DFT results

Formula; Symmetry; Case; Theory; Result
Sc3TiN4; Pm-3m, cubic; neutral Sc_Ti, 32-atom supercell, elemental reference states; DFT-PBE; ΔEf -0.63 eV
ordered InTe0.5Se0.5; Cm, monoclinic; -; HSE06@PBE; calculated direct band gap 0.695 eV